Computed values

## V2Fe5Pt [C222]
PBEsol+DMFT results
largest screened d-shell local moment in the paramagnetic phase: 1.000 μB
instantaneous d-shell moment (maximum over sites): 2.049 μB
effective mass enhancement: 2.053